We ran DFT-r2SCAN on an additional silver atom in an amorphous Si-rich SiN:H matrix with 13 atomic percent hydrogen (q = +2, average of the lowest-energy sites of the cells) (remark: the glass is a bond-switching model; charge or spin leaves the guest in some cells) and found that its total spin moment of the cell is 1 Bohr magnetons.

When P on Al's site in Al4Sb3As (P-43m) (an ordered alloy) is calculated with r2SCAN+rVV10 with HSE06 band edges, the ZPL (e⁻ capture at q = +1) is 0.73 eV, the lattice relaxation energy for electron capture by the +1 charge state is 0.17 eV, the average vibrational quantum for electron capture by a centre of charge +1 is 23 meV, the lower limit on the Huang–Rhys factor for electron capture by a center of charge +1 is 7.1, the classical barrier for electron capture by multiphonon emission at a center of charge +1 is 0.48 eV and the spectral width of the emission at T = 300 K (e⁻ capture, initial q = +1) is 0.22 eV.